When intermetallic Ta4Co8AlAg3 (No. 139) is calculated with PET-OMat-S (machine-learned potential), the Hill shear modulus is 73.54 GPa, the polycrystalline Young's modulus (Hill) is 195.9 GPa, the highest Gamma-point phonon wavenumber of the calculated cell is 349.7 cm^-1 and the ΔH_mix relative to TaCo2Ag (P4/mmm) and TaCo2Al (P4/mmm) is -9.259 meV/atom.
When ZnMgSi2O6 (No. 146) is calculated with rigid-ion Morse (force field), the Hill shear modulus is 78.39 GPa, the polycrystalline Young's modulus (Hill) is 207.2 GPa, the highest Gamma-point phonon wavenumber of the calculated cell is 920.5 cm^-1, the ΔH_mix relative to ZnSiO3 (R-3) and MgSiO3 (R-3) is 0.063 meV/atom, the VRH Poisson's ratio is 0.322 and the longitudinal acoustic velocity (polycrystalline average) is 8.249 km s⁻¹.
When NbLaN2Cl2 (No. 160) is calculated with PET-OMat-S+D3(BJ) (machine-learned potential), the Hill shear modulus is 14.53 GPa, the polycrystalline Young's modulus (Hill) is 39.42 GPa, the C11 is 99.47 GPa, the C12 is 75.57 GPa, the C13 is 21.42 GPa and the C33 is 44.37 GPa.
We ran PET-MAD-S 1.6+D3(BJ) (machine-learned potential) on ordered Sc0.8In0.2N (No. 12) and found that its Hill shear modulus is 145.8 GPa and its polycrystalline Young's modulus (Hill) is 350.5 GPa.
When TaNb2V3N6 (P-6) is calculated with PET-MAD-S 1.6 (machine-learned potential), the Hill shear modulus is 187.2 GPa, the polycrystalline Young's modulus (Hill) is 465.6 GPa, the C11 is 543.7 GPa, the C12 is 216.4 GPa, the C13 is 138.2 GPa and the C33 is 650.7 GPa.
We ran SevenNet-0 (machine-learned potential) on ordered Ge0.5Sn0.5O2 (No. 47) and found that its Hill shear modulus is 93.07 GPa and its polycrystalline Young's modulus (Hill) is 240.0 GPa.
When SnHfSi2O8 (No. 71) is calculated with MACE-MPA-0 (machine-learned potential), the Hill shear modulus is 128.1 GPa, the polycrystalline Young's modulus (Hill) is 323.1 GPa, the highest Gamma-point phonon wavenumber of the calculated cell is 844.9 cm^-1 and the ΔH_mix relative to SnSiO4 (Cmmm) and HfSiO4 (Cmmm) is 4.023 meV/atom.
We ran PET-OMat-S (machine-learned potential) on Al2NP (No. 156) and found that its Hill shear modulus is 58.81 GPa, its polycrystalline Young's modulus (Hill) is 150.4 GPa, its C11 is 182.2 GPa, its C12 is 61.62 GPa, its C13 is 76.61 GPa and its C33 is 239.5 GPa.